hybrid DFT (HSE06) run on rhombohedral CuRh3Y2 (space group R-3m, #166), neutral Cu vacancy, 24-atom supercell finished: density of electronic states g(E) within roughly 0.4 eV on either side of the Fermi level = 0.586 states/eV per atom
DFT (r2SCAN) run on orthorhombic PdNi4 (space group Immm, #71) finished: density of electronic states g(E) within roughly 0.4 eV on either side of the Fermi level = 1.178 states/eV per atom, spin polarisation in the vicinity of the Fermi level = -75.50 %, largest local spin magnetic moment μ_spin = 0.855 Bohr magnetons
PET-OMAD-S (machine-learned potential) run on tetragonal Zn2Rh3Mo (space group P4/mmm, #123) finished: V/N = 13.5 A^3/atom
r2SCAN+D3(BJ) run on tetragonal Al4GaAs3Sb2 (space group I-4m2, #119), Sn incorporated on the Al sublattice (site 1 of 2), substitution level 1/20 (remark: doubtful: it includes the strain energy of another functional's geometry) finished: substitutional energy = 1.51 eV